Calculated properties

Crystal & System & Theory & Remark & lg θ$_{eq}$ for molecular adsorption at 250 °C, with no reactions considered \\
\hline
amorphous SiO2 with 4.1 Si-CH3 per nm² & aniline adsorbed, 1.45 nm² cell, gas at 10 Pa & transition-state theory on r2SCAN+rVV10 & not checked against measurements; one patch of a glass that a learned potential made; the slab may have a lower form & -5.6 \\
bare Mo(110) & bis(ethylcyclopentadienyl)ruthenium adsorbed on a full inhibitor layer of pyridine (bound by pyridine → C5H4N* + ½ H2; 4.6 per nm²), 1.54 nm² cell, gas at 10 Pa & transition-state theory on rev-vdW-DF2//r2SCAN+rVV10 & not checked against measurements; with estimated vibrations & -8.8 \\
clean (111) surface of copper & tricarbonyl(trimethylenemethane)ruthenium adsorbed on a full inhibitor layer of trichloro(propyl)silane (bound by Si(nPr)Cl3 → SiC3H7Cl2* + Cl*; 2.0 per nm²), less one molecule per cell,, in-plane cell area 1.48 nm², pressure of the gas 10 Pa & transition-state theory on rev-vdW-DF2//r2SCAN+rVV10 & not checked against measurements; with estimated vibrations & -7.6 \\
amorphous HfO$_2$ surface with an OH density of 6.7 nm⁻² & tricarbonyl(trimethylenemethane)ruthenium adsorbed on a full inhibitor layer of acetic acid (bound by AcOH + OH* → C2H3O2* + H2O; 6.7 per nm²), less one molecule per cell,, in-plane cell area 1.19 nm², pressure of the gas 10 Pa & transition-state theory on rev-vdW-DF2//r2SCAN+rVV10 & not checked against measurements; one patch of a glass that a learned potential made; with estimated vibrations & -9.9 \\